(20-21)[1-210] STGB in hcp Ru; RPBE (remark: not checked against measurements); W_sep (work of separation): 4.62 J m-2
symmetrical Σ83 tilt boundary in f.c.c. copper with boundary plane (119) and misorientation axis [1-10]; RPBE (remark: not checked against measurements; the cut leaves faces that lie above the crystal's plain ones; may depend on the cell's size); W_sep (work of separation): 2.25 J m-2